Computed values

PET-OMat-S (machine-learned potential) predicts that CrSnS4 (Cmmm) has a minimum optical phonon frequency ω_min at the Γ point (imaginary modes negative) of -162.8 cm-1. GGA-PBE gives FePtPdNi (Pmmm) (biaxially strained by +3% in the (001) plane, cell otherwise fixed) a net spin moment of 1.19 Bohr magnetons per atom. GGA-PBE gives In5P2As3 (Imm2) (remark: doubtful) a Debye characteristic temperature from elastic data of 253.2 K. SevenNet-0 (machine-learned potential) gives Cs3PBr6 (Fm-3m) a minimum optical phonon frequency ω_min at the Γ point (imaginary modes negative) of -29.11 cm-1.